Calculated properties

Calculations on Sn3WS6Se2 (P3m1) with rVV10 yield a second-order elastic constant C33 of 38.61 GPa, a second-order elastic constant C44 of 8.68 GPa and a Poisson's ratio (Hill) of 0.274.